Calculated properties

crystal  symmetry  system  functional  calculated minimum direct band gap [eV]
Sc3GaO6  R3  on the lattice of In3GaO6  PBEsol  3.782
BiSbSe2Te  -  2D sheet  WC  1.194